ordered Sr0.5Ca0.5HfN2 (#99), ε_biax = +1.6% in the (001) plane, all other strains zero by DFT-PBEsol → frequency of the lowest Γ-point optical mode (negative values denote imaginary frequencies) -91.07 cm⁻¹, ⟨ε_∞⟩ 6.831, n_∞ (orientational average) 2.614, Δn (n_e − n_o) 0.002